Calculated properties

* GaAs (gallium monoarsenide), As_Ga–V_Ga pair, charge -2, spin 1/2, about Cs symmetry, nucleus: Ga with 4 As at 2.44 to 2.49 Å, 10.07 Å from the atom with the most spin: r2SCAN on HSE06 geometries (remark: rough, as it's sensitive to the k-mesh; the isotropic part lacks core polarization; in a test radical the isotropic part was over 25% off the all-electron value) isotropic hf interaction constant a of ⁶⁹Ga 44.0 MHz, axial hyperfine coupling constant b of ⁶⁹Ga (with A∥ = a + 2b) 2.15 MHz
* wurtzite GaN (P63mc), Li on Ga's site next to interstitial H, charge +1, spin 1, about Cs symmetry, nucleus: Ga with 4 N at 1.91 to 1.99 Å and 1 Li at 2.59 Å, 1.99 Å from the atom with the most spin, mean of 2 alike: DD-PBE0 on HSE06 geometries (remark: the isotropic part lacks core polarization) isotropic hf interaction constant a of ⁶⁹Ga -48.9 MHz, axial hyperfine coupling constant b of ⁶⁹Ga (with A∥ = a + 2b) 1.47 MHz
* beta-gallium sesquioxide (C2/m, no. 12), Ca_Ga–Hf_Ga pair, charge +1, spin 1/2, on the Ga site with 6 O at a mean 2.00 Å and the Ga site with 6 O at a mean 2.00 Å, about C1 symmetry, nucleus: Ga with 4 O at 1.80 to 1.91 Å, 1.91 Å from the atom with the most spin: PBEsol on HSE06 geometries (remark: the isotropic part lacks core polarization) isotropic hf interaction constant a of ⁶⁹Ga -55.1 MHz, axial hyperfine coupling constant b of ⁶⁹Ga (with A∥ = a + 2b) 1.50 MHz